NiSiV in #216 by PET-OMat-S (machine-learned potential) → lowest optical phonon at the zone centre (negative if imaginary) 280.9 cm⁻¹
NaGe3P3 in Pmc21 by DFT-PBEsol → computed smallest direct gap 1.337 eV
cubic perovskite BaO3Ti, +2% equibiaxial strain in (111) by rigid-ion Morse (force field) → energy relative to the unstrained cell 11.49 meV/atom, mean in-plane stress, positive in tension 6.918 GPa
Br2CsGeI in #38 by DFT-r2SCAN → energy of formation -1.26 eV per atom
Al3As2Sb in #156 by LDA (VWN) → hole mass (harmonic mean over directions) 0.214 m_e
Ag2La2Si3O10 in I4/mmm, on the lattice of Na2La2Si3O10 by DFT-r2SCAN → computed band gap 1.64 eV
Al3AuLa in #107, pressurized to 1.5 GPa by MACE-MPA-0 (machine-learned potential) → lowest optical phonon at the zone centre (negative if imaginary) 72.00 cm⁻¹
SeTeTi in #187 by PBE+D3(BJ) → density of states within about 0.2 eV of the Fermi level 0.637 states/eV per atom
Ge2NiTa in #139 by DFT-PBEsol → density 10.97 g/cm³, mean distance to the nearest neighbour 2.652 Å, lattice constant a 3.751 Å, lattice constant c 8.281 Å, mean distance from the Ge site to its 12 nearest neighbours 2.746 Å
BCOs in #187 by DFT-PBE → computed band gap 0.00 eV
TiCo2Al in P4/mmm, -3% uniaxial strain along [001] by DFT-PBEsol → volume 11.8 Å³ per atom
N2SiZn in #187 by PBE+D3(BJ) → volume 11.5 Å³ per atom